DFT results

1. Ag2SiSe3 (space group P2_1/c), (010) facet, slab thickness = 10.3 Å: HISS+SOC theoretical band gap 2.87 eV
2. InAlPAs (space group Cm), (010) surface, 10.2 Å film: PBEsol theoretical band gap 0.88 eV
3. Sc2W2C3 (space group C2/m): HSE12 theoretical band gap 0.00 eV
4. Mg3PdIn (space group C2/m), (100) facet, slab thickness = 10.2 Å: r2SCAN theoretical band gap 0.00 eV
5. ordered Cs0.2Rb0.8Br (space group Immm), (100) facet, slab thickness = 9.8 Å: HSE12s theoretical band gap 4.88 eV
6. ordered Li2SiSe1.5S1.5 (space group P1): LDA theoretical band gap 2.26 eV
7. Zr4NO (space group I41md), (110) surface, 8.0 Å film: vdW-DF3-opt2 theoretical band gap 0.00 eV
8. La2Se3 (space group R-3c): HSE06 theoretical band gap 3.16 eV; vs experiment: La2Se3 (I-43d): band gap 2.3 eV
9. ordered WS1.5Te0.5 (space group P2/m), free-standing 2D crystal, 1L: HSE06+D3 theoretical band gap 2.15 eV
10. IrAg2Zn8 (space group Immm), (010) facet, slab thickness = 10.1 Å: HSE06 theoretical band gap 0.00 eV
11. Sr3In2As4 (space group C2/m): MS1 theoretical band gap 0.49 eV
12. LaMn2SiN (space group Cmcm): HSE06 (remark: not the ground state) theoretical band gap 0.00 eV
13. BiSO (space group I4/mmm): HSE06 theoretical band gap 1.10 eV
14. CsRbAu2SSe (space group Pm): r²SCAN0 theoretical band gap 3.15 eV
15. Ga5InSb4As2 (space group P1): PBEsol theoretical band gap 0.00 eV
16. Co3Ga4 (space group C2/m): PBEsol theoretical band gap 0.00 eV
17. ScFe4P2 (space group P42/mnm), (001) surface, 7.0 Å film: HSE06 theoretical band gap 0.00 eV
18. Ti4AuGa3 (space group P4/mmm): PBEsol theoretical band gap 0.00 eV
19. FrKCl2 (space group R-3m), (11-20) facet, slab thickness = 9.3 Å: HSE12s+SOC theoretical band gap 5.25 eV
20. SrPbGeSe4 (space group Ama2): TASK theoretical band gap 2.39 eV
21. KNbO3 (space group R-3): PBEsol+DMFT theoretical band gap 5.02 eV
22. HgSe (space group Pmn21), (100) surface, 3.9 Å film: PBEsol theoretical band gap 0.93 eV; vs experiment: bulk HgSe (F-43m): band gap 0.0 eV (zero-gap material)
23. Pt4SSe4Te3 (space group Pm), sheet, 2 layers: LDA theoretical band gap 0.00 eV
24. Hf6Fe5Ni (space group Immm), (001) facet, slab thickness = 13.2 Å: r2SCAN theoretical band gap 0.00 eV